Calculated properties

Formula & Space group & Theory & DOS within ~0.4 eV of E$_F$ [states/eV per atom] \\
\hline
Ir$_7$NiGe$_4$ & #12 & HSE03 & 0.433 \\